Simulation summary

## [Pd(C3H3O4)(H2O)3]+ (solvent: water), square planar, singlet, ligand bound by 1 carboxyl O, protonated at carboxyl O; ligand, in any protonation state: malonate
B3LYP-D4/C-PCM with 12 explicit outer waters results
d_av(Pd–O_carboxyl): 2.001 Å
mean Pd–O(aqua) distance: 2.049 Å
total number of HBs donated to the outer solvating waters: 6
number of H-bonds accepted by the solute from the outer waters: 5